First-principles data

isolated neutral Re–Re diatomic system, lowest-energy state found, zero impact parameter, as a function of c.m. collision energy
functional: scalar-relativistic Hartree-Fock
remark: not checked against measurements
minimum internuclear distance at a collision energy of 300 eV: 0.987 angstrom
minimum internuclear distance at a collision energy of 1000 eV: 0.762 angstrom
minimum internuclear distance at a collision energy of 3000 eV: 0.580 angstrom

free pair of neutral silver and tungsten atoms, lowest-energy state found, zero impact parameter, as a function of c.m. collision energy
functional: scalar-relativistic Hartree-Fock
remark: not checked against measurements; lacks spin-orbit coupling, which matters here
minimum internuclear distance at a collision energy of 1 eV: 2.327 angstrom
minimum internuclear distance at a collision energy of 3 eV: 2.107 angstrom
minimum internuclear distance at a collision energy of 10 eV: 1.797 angstrom
minimum internuclear distance at a collision energy of 30 eV: 1.506 angstrom
minimum internuclear distance at a collision energy of 100 eV: 1.207 angstrom

free pair of neutral magnesium and lead atoms, lowest-energy state found, zero impact parameter, as a function of c.m. collision energy
functional: scalar-relativistic Hartree-Fock
remark: not checked against measurements
minimum internuclear distance at a collision energy of 300 eV: 0.814 angstrom
minimum internuclear distance at a collision energy of 1000 eV: 0.567 angstrom
minimum internuclear distance at a collision energy of 3000 eV: 0.3922 angstrom

an isolated pair of neutral H and Lu atoms, lowest electronic state found, head-on collision, by centre-of-mass energy
functional: scalar-relativistic MP2
remark: not checked against measurements
minimum internuclear distance at a collision energy of 1 eV: 1.244 angstrom
minimum internuclear distance at a collision energy of 3 eV: 1.155 angstrom
minimum internuclear distance at a collision energy of 10 eV: 0.972 angstrom
minimum internuclear distance at a collision energy of 30 eV: 0.757 angstrom
minimum internuclear distance at a collision energy of 100 eV: 0.536 angstrom
minimum internuclear distance at a collision energy of 300 eV: 0.3633 angstrom